HSEsol predicts that LiNaNbO₆Ta (space group R3) (remark: doubtful: it includes the strain energy of another functional's geometry) has an alloy formation enthalpy from the R3 parent compounds Li₂TaNbO₆ and Na₂TaNbO₆ of 18.44 meV/atom.